DFT results

We ran r2SCAN on Cu$_{2}$Ir$_{8}$SrBa$_{3}$Sb$_{6}$ in No. 42 and found that its mean distance from Ba to its 16 nearest neighbours is 3.481 Å.
When a neutral oxygen interstitial defect in GaInSTe in No. 187 (supercell size: 32 atoms, reference: pure elements) is calculated with r2SCAN+D3(BJ), the defect formation energy is -0.8 eV.
We ran HSE06 on a cadmium-for-aluminum substitution in AlInPAs in No. 115 (x_Cd = 6.25%) and found that its computed gap between filled and empty levels is 0.000 eV.
We ran LDA on a lithium-for-beryllium substitution (site 1 of 2) in BeAs$_{2}$ in No. 15 (x_Li = 6.25%) and found that its computed gap between filled and empty levels is 0.000 eV and its computed widest gap near the Fermi level is 0.243 eV.
We ran r2SCANh on a neutral native cadmium interstitial in HgCd$_{5}$SSe$_{5}$ in No. 146 (simulation box of 24 atoms) and found that its computed widest gap near the Fermi level is 1.314 eV and its computed gap between filled and empty levels is 1.314 eV.
We ran PBEsol on an arsenic-for-aluminum substitution (12-fold site) in φ-Al$_{10}$Mn$_{3}$ (1 of 20 replaced) and found that its substitution energy is 0.2 eV.
We ran r2SCAN on the (100) surface of ScAlGe in P4/nmm (7.7 Å film) and found that its surface energy is 1.2 J/m².
When a neutral Zn vacancy (site 1 of 2) in MgZn6O7 in R3 (28-atom cell) is calculated with HSE06, the net spin moment of the cell is 2 μB.
We ran HSE06 on a nanosheet of U$_{4}$O$_{8}$Br$_{3}$Cl and found that its net moment is 0.2 μB per atom.
When a neutral Cl-on-Au antisite in Rb2CuAuCl6 in I4/mmm (40-atom cell) is calculated with r2SCAN, the mean outward shift of the defect site's first shell of neighbours is 0.440 Å and the largest shift of a host atom is 0.440 Å.
We ran r2SCAN on the (111) beta-magnesium silicide surface (14.6-Å-thick slab) and found that its mean distance to the nearest neighbour is 2.712 Å, its distance between the film's outermost nuclei is 12.41 Å and its shortest distance between two atoms is 2.669 Å.
We ran r2SCAN on a (11$\bar{2}$0) thin film of Zn$_{2}$Au$_{4}$YMg (~9 Å thick, outermost Au replaced by Cd) and found that its computed band gap is 0.0 eV.
When the (100) MnNaRb$_{2}$F$_{6}$ surface in No. 139 (11.7-Å-thick slab) is calculated with r2SCAN, the computed band gap is 1.0 eV.
We ran vdW-DF-cx on CuIr$_{2}$O$_{6}$ in No. 136 and found that its density of states within about 0.4 eV of the Fermi level is 0.670 states/eV per atom.
When Sn$_{4}$Ru in No. 68 is calculated with optB86b-vdW, the computed band gap is 0.0 eV.
We ran r2SCAN on ZrV2N4 in Cmcm and found that its energy of formation is -1.3 eV per atom.